First-principles data

LDA gives the orthorhombic WTaGe2Si2(010) surface (Amm2, no. 38) (9.3 Å thick film) a density of states within about 0.2 eV of the Fermi energy of 0.573 states/eV per atom. PBE predicts that the (100) surface of RuO2 (P42/mnm) (11.2 Å film) has a density of states within about 0.2 eV of the Fermi energy of 0.589 states/eV per atom. r²SCAN gives the hexagonal niobium(IV) carbide(10-10) surface (P63/mmc, no. 194) (10.8 Å thick film) a density of states within about 0.2 eV of the Fermi energy of 0.448 states/eV per atom. vdW-DF-cx gives the tetragonal Al2NiRu(110) surface (P4/mmm, no. 123) (4.2 Å thick film) a density of states within about 0.2 eV of the Fermi energy of 0.840 states/eV per atom. PBE+D3(BJ) gives an atomically thin sheet of monoclinic TiHfS2Se2 (P2/m, no. 10) (number of layers: 1) (remark: doubtful) a density of states within about 0.2 eV of the Fermi energy of 0.109 states/eV per atom. rSCAN gives the (001) surface of Au (Fm-3m) (12.4 Å film) a density of states within about 0.2 eV of the Fermi energy of 0.251 states/eV per atom. PBE predicts that the (001) surface of FeB-type HfSi (Pnma) (13.1 Å film) has a density of states within about 0.2 eV of the Fermi energy of 0.605 states/eV per atom. r²SCAN gives the (11-20) surface of Ag2PdSn (P3m1) (7.7 Å film) (remark: doubtful) a density of states within about 0.2 eV of the Fermi energy of 0.300 states/eV per atom. PBEsol predicts that a (10-10) film of AuSn (about 8 Å thick) has a density of states within about 0.2 eV of the Fermi energy of 0.488 states/eV per atom. PBEsol gives a (001) film of Zr2N2O (about 8 Å thick (on the ordered crystal's own axes), with Se for the outermost O) a density of states within about 0.2 eV of the Fermi energy of 0.099 states/eV per atom. PBE predicts that the tetragonal Cu2AgCo(110) surface (P4/mmm, no. 123) (5.7 Å thick film) (remark: doubtful) has a density of states within about 0.2 eV of the Fermi energy of 0.745 states/eV per atom. PBEsol gives the trigonal MoTiN(11-20) surface (P3m1, no. 156) (6.0 Å thick film) a density of states within about 0.2 eV of the Fermi energy of 0.672 states/eV per atom. PBE gives the platinum(111) surface (4.6 Å thick film) a density of states within about 0.2 eV of the Fermi energy of 2.278 states/eV per atom. LDA predicts that a (11-20) film of AgAl (about 9 Å thick) (remark: doubtful) has a density of states within about 0.2 eV of the Fermi energy of 0.430 states/eV per atom. PBE gives a (11-20) surface slab of TaTiC (approximately 9 Å thick) a density of states within about 0.2 eV of the Fermi energy of 0.770 states/eV per atom. PBEsol gives the (11-20) surface of TiS (P-6m2) (8.1 Å film) a density of states within about 0.2 eV of the Fermi energy of 0.933 states/eV per atom. PBE gives the C1b PtMnSb(110) surface (4.4 Å thick film) a density of states within about 0.2 eV of the Fermi energy of 0.735 states/eV per atom, a spin polarisation near the Fermi level of 45.42 % and a largest atomic spin magnetic moment of 3.905 Bohr magnetons. PW91 predicts that the tetragonal Ru2LaP2(101) surface (I4/mmm, no. 139) (7.6 Å thick film) has a density of states within about 0.2 eV of the Fermi energy of 0.782 states/eV per atom. PBE+D3 predicts that the fluorite-type CuAl2(110) surface (Fm-3m, no. 225) (12.3 Å thick film) (remark: doubtful) has a density of states within about 0.2 eV of the Fermi energy of 0.345 states/eV per atom. PBEsol gives orthorhombic Pt3Ta (Pmmn, no. 59) a density of states within about 0.2 eV of the Fermi energy of 0.554 states/eV per atom. r²SCAN predicts that the monoclinic CoRuGeSi(100) surface (P21, no. 4) (9.2 Å thick film) has a density of states within about 0.2 eV of the Fermi energy of 0.490 states/eV per atom, a spin polarisation near the Fermi level of -2.58 % and a largest atomic spin magnetic moment of 0.726 Bohr magnetons. LDA gives the fluorite-type cobalt disilicide(111) surface (12.4 Å thick film) a density of states within about 0.2 eV of the Fermi energy of 0.538 states/eV per atom. PBE+D3(BJ)+U gives an atomically thin sheet of tetragonal CuSnO2 (P4mm, no. 99) (3 monolayers) (remark: doubtful: the k-mesh, or the interpolation on it, may be too coarse) a density of states within about 0.2 eV of the Fermi energy of 0.419 states/eV per atom. LDA predicts that the tetragonal AlCuNi(110) surface (I4mm, no. 107) (6.2 Å thick film) has a density of states within about 0.2 eV of the Fermi energy of 0.416 states/eV per atom. LDA gives the trigonal Zr2Hf2CN3(11-20) surface (P-3m1, no. 164) (7.9 Å thick film) a density of states within about 0.2 eV of the Fermi energy of 0.554 states/eV per atom. RPBE predicts that a (110) film of CoFe (about 8 Å thick, with Ga for the outermost Fe) has a density of states within about 0.2 eV of the Fermi energy of 0.541 states/eV per atom, a spin polarisation near the Fermi level of -16.88 % and a largest atomic spin magnetic moment of 2.735 Bohr magnetons. PBE predicts that the rhombohedral Mo2WNb2(0001) surface (R-3m, no. 166) (13.8 Å thick film) has a density of states within about 0.2 eV of the Fermi energy of 0.766 states/eV per atom. LDA gives an atomically thin sheet of tetragonal ferrous selenide (P4/nmm, no. 129) (4 monolayers) (remark: doubtful) a density of states within about 0.2 eV of the Fermi energy of 0.747 states/eV per atom. LDA predicts that the orthorhombic dicobalt carbide(001) surface (Pnnm, no. 58) (5.7 Å thick film) has a density of states within about 0.2 eV of the Fermi energy of 1.538 states/eV per atom. PBEsol predicts that hcp metallic lead has a density of states within about 0.2 eV of the Fermi energy of 0.541 states/eV per atom. PBEsol gives the hexagonal zirconium mononitride(10-10) surface (P63/mmc, no. 194) (5.5 Å thick film) (remark: doubtful) a density of states within about 0.2 eV of the Fermi energy of 0.422 states/eV per atom. PBE predicts that the tetragonal CrTiN2(110) surface (P4/mmm, no. 123) (6.2 Å thick film) has a density of states within about 0.2 eV of the Fermi energy of 0.325 states/eV per atom, a spin polarisation near the Fermi level of 24.57 % and a largest atomic spin magnetic moment of 3.075 Bohr magnetons.